Computed values

B4 zinc(II) oxide was studied in r2SCAN, where its cell length a equals 3.235 Å, its length of lattice vector c equals 5.212 Å, its crystallographic density Dx equals 5.721 g/cc, its average nearest-neighbour interatomic distance equals 1.970 Å and its mean Zn–neighbor distance (4 nearest neighbors) equals 1.972 Å. In experiments on it, a = 3.25, c = 5.204 Å (bulk) and the density is 5.66 g/cm³ (hexagonal).

WNi2 (Immm) was studied in HSE06, where its atomic volume equals 12.0 Å^3/atom.

Within TPSS, Al2 Fe1 Ni1 (P4/mmm, tetragonal) is found to have a mean density of states in a window of roughly ±0.2 eV centred on EF of 0.514 states/eV per atom and a mean carrier speed at the Fermi energy of 3.250 10⁵ m/s.

Within r2SCANh, Ga1 O8 V3 (Cm, monoclinic) (-3.6% uniaxial strain parallel to [010]) is found to have an atomic volume of 11.3 Å^3/atom.

C3 Ge1 Si6 Sn2 (Fmm2, orthorhombic) was studied in r2SCAN, where its theoretical band gap equals 0.00 eV.

Hf2SnSe4Te2 (P3m1) (on the lattice of Hf2TiSe4Te2) was studied in rVV10, where its lowest zone-center optical phonon frequency (negative if imaginary) equals 17.07 1/cm.

C4 Ge1 Pb2 Si2 Sn1 (P1, triclinic) (+0.5% uniaxial strain parallel to [001]) was studied in HSE06, where its lowest zone-center optical phonon frequency (negative if imaginary) equals 91.64 1/cm.

Ag1 Se2 Y1 (P2/m, monoclinic) was studied in PET-OMat-S (machine-learned potential), where its atomic volume equals 26.6 Å^3/atom.

Within MACE-MPA-0 (machine-learned potential), Nb1 Ru1 Zn1 (P6₃/mmc, hexagonal) (remark: without LO-TO splitting) is found to have a highest Γ-point phonon frequency of 249 1/cm.

Au1 Cl2 H1 Na4 (P2/m, monoclinic) was studied in PBEsol, where its atomic volume equals 21.8 Å^3/atom.

S2 Se3 Te1 Ti3 (P3m1, trigonal) was studied in HSE06, where its mean density of states in a window of roughly ±0.2 eV centred on EF equals 0.208 states/eV per atom.

Within PET-OMAD-S (machine-learned potential), C4 Ti3 Zr3 (C2, monoclinic) is found to have an incompressibility of 178 GPa.

Within HSE06, N3 Ta4 (I4/mmm, tetragonal) (+2.4% uniaxial strain parallel to [001]) (remark: without LO-TO splitting) is found to have a highest Γ-point phonon frequency of 572 1/cm.

Within PBEsol, In1 Li2 S3 Se1 Y1 (Pm, monoclinic) (remark: without LO-TO splitting) is found to have a highest Γ-point phonon frequency of 308 1/cm.

S1 Se1 Si1 (Cmmm, orthorhombic) (at p = 2 GPa) was studied in rev-vdW-DF2 (remark: doubtful), where its Tr(κL)/3 at 300 K equals 8.441 W/(m K) and its orientation-averaged phonon thermal conductivity at 300 K for isotopically pure material equals 8.854 W/(m K).

Fe1 Mn4 (I4/m, tetragonal) (at p = 8 GPa) was studied in PET-OMat-S (machine-learned potential), where its maximum zone-centre phonon frequency ω_max of the modelled cell equals 286.4 1/cm.

Within r2SCAN+SOC, Ba1 Fe1 O6 Ru1 (P312, trigonal) is found to have a magnetic moment of 0.66 μ_B/atom.

Within PBEsol, Mo1 N2 V1 (P312, trigonal) is found to have an incompressibility of 366 GPa.

Within r2SCAN, Ca1 O4 Zn3 (Pm3̄m, cubic) (remark: doubtful: it includes the strain energy of another functional's geometry) is found to have a mixing enthalpy with respect to Fm3̄m CaO and Fm3̄m ZnO of 96.70 meV/atom.

Pb2Sn2TeS2Se (Cm) was studied in PET-OMAD-S (machine-learned potential), where its isotropic shear modulus μ (Hill approximation) equals 23.02 GPa, its modulus of elasticity (Hill average) equals 59.23 GPa, its maximum zone-centre phonon frequency ω_max of the modelled cell equals 180.0 1/cm, its mixing enthalpy with respect to Cm Pb₂Sn₂S₃Se and Cm Pb₂Sn₂Te₃Se equals 11.54 meV/atom, its Poisson's ratio νH in the Hill approximation equals 0.287 and its polycrystalline longitudinal sound velocity equals 3.303 km s⁻¹.

Within PET-OMAD-S (machine-learned potential), As2 Ba1 Sr1 (P6̄m2, hexagonal) (remark: without LO-TO splitting) is found to have a highest Γ-point phonon frequency of 196 1/cm.

Within PBEsol, In5 P4 Sb1 (I4̄m2, tetragonal) (-1% equibiaxial strain in (001)) is found to have a lowest zone-center optical phonon frequency (negative if imaginary) of 34.48 1/cm.

Ba1 Li4 Sb2 (R3̄m, rhombohedral) was studied in SevenNet-0+D3(BJ) (machine-learned potential), where its isotropic shear modulus μ (Hill approximation) equals 17.01 GPa, its modulus of elasticity (Hill average) equals 43.79 GPa, its elastic stiffness coefficient c11 equals 70.40 GPa, its elastic stiffness coefficient c12 equals 27.46 GPa, its elastic stiffness coefficient c13 equals 15.61 GPa and its elastic stiffness coefficient c33 equals 55.08 GPa.

Within r2SCAN+rVV10, ZrNiCu4 (F-43m) is found to have an atomic volume of 12.8 Å^3/atom.